{"formula": "Cu3Sn(011)", "sg": "No. 59", "case": "D0a structure, axes b < c < a, 16.0 Å slab, relaxed in the 1×1 cell, cut between atomic planes 0.61 Å apart, with Cu outermost on both sides, for the Sn atom 1.08 Å below the outermost atom", "xc": "r2SCAN meta-GGA", "outward displacement from the ideal bulk position [angstrom]": 0.21, "displacement parallel to the surface from the ideal bulk site [angstrom]": 0.19, "Bader charge [e]": 0.24, "d_min(Sn-Cu) [angstrom]": 2.595}
{"formula": "Ir", "sg": "Fm-3m", "case": "step along [001] on the (110) surface, unreconstructed, one layer high, from the vicinal (430) surface with terraces 9.5 Å wide, mean over the Ir atoms with 11 neighbours within 3.25 Å", "xc": "DFT (PBEsol)", "outward relaxation perpendicular to the vicinal surface relative to the bulk-terminated position [angstrom]": 0.05, "average bond length change relative to bulk [%]": -0.5, "centroid of the occupied d-projected DOS with respect to EF [eV]": -3.73}